We ran CCSD(T)//ωB97X-D3(BJ) on the gas-phase dissociation BMe2(OPh) → BMe(OPh) + CH3 (remark: not checked against measurements) and found that its dissociation energy at 0 K is 4.44 eV.